Calculated properties

formula  space group  theory  average volume per atom [A^3/atom]
Ca₅SrSeTe₅  Cm  PET-MAD-S 1.6+D3(BJ) (machine-learned potential)  31.5
yttrium scandium antimonide YSc₃Sb₄  Cmmm  PBEsol  25.5
intermetallic Fe₃CoPt₄Ni₆  Pm  EAM (force field)  12.0
Sr3AsSb  Pmmn  HSE06  35.7
BaSbAsP  Cm  HSE06  29.6
SnTi₄N₂O  P6̄m2  r2SCAN  12.0
barium lanthanum nitride Ba₂LaN₂  C2/m  vdW-DF2  29.1
tantalum niobium cobalt phosphide Ta₃NbCo₄P₄  Pm  PBEsol  12.4